Computed values

r2SCAN predicts that interstitial H paired with Al substituting for Rh in Rh (space group Fm-3m, #225) (separated by 2.12 Å, 4 host atoms adjacent to both, 5 Rh around H, 108-site supercell) has a relaxation volume change ΔV_rel on pairing of 0.0 Å³, a maximum host-atom displacement of 0.06 Å, a q_Bader(Al) of 2.08 e, a d_min(Al-Rh) of 2.64 Å, an Al off-site displacement of 0.07 Å and a q_Bader(H) of -0.14 e.
r2SCAN gives the Mo–Mo solute pair (both atoms on Cu lattice sites) in Cu (space group Fm-3m, #225) (separated by 2.37 Å, their lattice sites by 2.53 Å, 4 host atoms adjacent to both, 108-site supercell) a relaxation volume change ΔV_rel on pairing of 0.5 Å³, a maximum host-atom displacement of 0.14 Å, a q_Bader(Mo) of 0.48 e, a d_min(Mo-Cu) of 2.59 Å and a Mo off-site displacement of 0.08 Å.
r2SCAN gives interstitial O paired with Cl substituting for Mo in Mo (space group Im-3m, #229) (supercell: 108 sites, separation: 2.71 Å, shared host neighbors: none, Mo neighbors of O: 5) a relaxation volume change ΔV_rel on pairing of -0.1 Å³, a maximum host-atom displacement of 0.36 Å, a q_Bader(Cl) of -0.78 e, a d_min(Cl-Mo) of 2.46 Å, a Cl off-site displacement of 0.40 Å and a q_Bader(O) of -1.24 e.
r2SCAN predicts that the O_i-S_i defect pair in Al2Cu (space group I4/mcm, #140) (θ-phase supercell with 96 sites, d(O–S) = 4.91 Å, no host neighbors in common, O–Al CN = 4, S–Al CN = 4) has a relaxation volume change ΔV_rel on pairing of 0.9 Å³, a maximum host-atom displacement of 0.55 Å, a d_min(O-Al) of 1.87 Å and a d_min(S-Al) of 2.27 Å.
r2SCAN gives the W-O pair (W on Ru's site and interstitial O) in Ru (space group P63/mmc) (96-site supercell, 1.90 Å apart, sharing no host neighbours, O beside 3 Ru) a relaxation volume change ΔV_rel on pairing of 0.2 Å³, a maximum host-atom displacement of 0.23 Å, a q_Bader(W) of 1.14 e, a d_min(W-Ru) of 2.46 Å, a W off-site displacement of 0.38 Å and a q_Bader(O) of -1.04 e.
r2SCAN predicts that interstitial O paired with Ta substituting for Nb in Nb (space group Im-3m, #229) (separated by 3.69 Å, 2 host atoms adjacent to both, 6 Nb around O, 108-site supercell) has a relaxation volume change ΔV_rel on pairing of -0.1 Å³, a maximum host-atom displacement of 0.40 Å, a q_Bader(Ta) of -0.12 e, a d_min(Ta-Nb) of 2.85 Å, a Ta off-site displacement of 0.04 Å and a q_Bader(O) of -1.38 e.